{"compound": "a 2-atom Nb cluster on bare GaN(10-10)", "system": "lowest form found, unreacted with the surface", "method": "r2SCAN+rVV10", "remark": "this method missed its lab check; the intact adatom is only metastable; rests on an intact structure that is metastable against reacting with the surface", "−E_form per atom of the adsorbed cluster, relative to isolated adatoms (positive = stable) [eV]": -0.01, "energy cost of splitting off one atom as an isolated adatom [eV]": -0.01}